First-principles data

HSE06, intrinsic part, bands filled at 300 K gives osmium monosilicide (#221) a spin Hall conductivity (HSE06) of -210 ħ/e S/cm and a σ_SH (HSE06, spin ∥ spin current) of 0 ħ/e S/cm.